Within HSE06 hybrid DFT, the (100) facet of Ni2AuCu (I-4m2) (thickness t = 3.7 Å) (remark: doubtful: it includes the strain energy of another functional's geometry) is found to have a specific surface energy of 1.2 J/m2.

The (100) surface of Ni3Sn (I4/mmm) (3.8 Å film) was studied in r2SCAN meta-GGA, where its specific surface energy equals 1.7 J/m2.